Calculated properties

Crystal & Space group & Theory & Mass density [g/cc] & Energy above the lowest-energy combination of other phases [meV/atom] & E_coh [eV atom⁻¹] \\
\hline
CoHf2O5 & Cmcm & PBE & 7.58 & 121 & 6.88 \\